First-principles data

DFT-r2SCAN run on Pd₇Al₂Si₂ (space group Imm2) finished: unscreened Drude plasma frequency ħω_p = 3.80 eV, lowest principal unscreened plasma frequency = 3.14 eV, lowest plasmon energy = 17.88 eV, opaque-surface solar absorptance α_sol = 42 %, visible light transmittance of a 10 nm film = 25 %, width of the hyperbolic region = 0.00 eV
DFT-r2SCAN run on La₅AuAl₁₉ (space group I4mm) finished: unscreened Drude plasma frequency ħω_p = 3.14 eV, lowest principal unscreened plasma frequency = 2.61 eV, lowest plasmon energy = 13.40 eV, plasmonic figure of merit −ε′/ε″ at 633 nm = 0.12, opaque-surface solar absorptance α_sol = 36 %, visible light transmittance of a 10 nm film = 18 %
DFT-r2SCAN run on CaYMgAl (space group F4̄3m) finished: unscreened Drude plasma frequency ħω_p = 2.78 eV, lowest plasmon energy = 11.69 eV, plasmonic figure of merit −ε′/ε″ at 633 nm = 0.15, opaque-surface solar absorptance α_sol = 43 %, visible light transmittance of a 10 nm film = 27 %, mean ε2 over 800–2500 nm (interband only, no Drude term) = 36
DFT-r2SCAN run on Y2Pd5Ge2 (space group P4/mmm) finished: unscreened Drude plasma frequency ħω_p = 3.43 eV, lowest principal unscreened plasma frequency = 3.21 eV, lowest plasmon energy = 12.87 eV, plasmonic figure of merit −ε′/ε″ at 633 nm = 0.42, opaque-surface solar absorptance α_sol = 41 %, visible light transmittance of a 10 nm film = 27 %
DFT-r2SCAN run on LuAu₄ (space group I4/m) finished: unscreened Drude plasma frequency ħω_p = 5.26 eV, plasmonic figure of merit −ε′/ε″ at 633 nm = 0.23, opaque-surface solar absorptance α_sol = 40 %, visible light transmittance of a 10 nm film = 21 %, mean ε2 over 800–2500 nm (interband only, no Drude term) = 21
DFT-r2SCAN run on Ta₂MoMn (space group Pmma) finished: unscreened Drude plasma frequency ħω_p = 5.82 eV, lowest principal unscreened plasma frequency = 4.98 eV, lowest plasmon energy = 22.87 eV, opaque-surface solar absorptance α_sol = 39 %, visible light transmittance of a 10 nm film = 14 %, width of the hyperbolic region = 0.00 eV
DFT-r2SCAN run on MgPt₂P (space group Pnma) finished: unscreened Drude plasma frequency ħω_p = 2.90 eV, lowest principal unscreened plasma frequency = 1.66 eV, lowest plasmon energy = 20.41 eV, opaque-surface solar absorptance α_sol = 51 %, visible light transmittance of a 10 nm film = 35 %, width of the hyperbolic region = 0.00 eV
DFT-r2SCAN run on TiRh₂Zn (space group P4/mmm) finished: unscreened Drude plasma frequency ħω_p = 2.50 eV, lowest principal unscreened plasma frequency = 1.26 eV, lowest plasmon energy = 12.45 eV, opaque-surface solar absorptance α_sol = 46 %, visible light transmittance of a 10 nm film = 21 %, width of the hyperbolic region = 0.00 eV